DFT results

Calculations on orthorhombic Sr₂NbO₃N (Cmcm) with DFT (r2SCAN) yield an effective hole mass along the crystallographic c axis of 0.21 m0 and a b-axis hole mass mh,b of 0.69 m0.
With DFT (r2SCAN), we obtain for tetragonal Cu₅Au₂Ga (I4/mmm) an EFG tensor eigenvalue Vzz for Ga of 2.21 ×10²¹ V/m², a ηQ(Ga) of 0.00, an unsigned quadrupole coupling constant (QCC) of Ga of 9.14 MHz and a highest-frequency Ga NQR line of 4.57 MHz.